First-principles data

Calculations on a Si dangling bond (backed by three C) near the interface of SiO2 on 4H-SiC(1-100) (0.3 Å into the 4H-SiC from interface 1) with HISS (remark: one site in one model; shallow levels aren't counted) yield an equilibrium defect charge at EF − EV = 0, referenced to the 4H-SiC valence band of 1 e and a q(EF = EC), 4H-SiC of -1 e.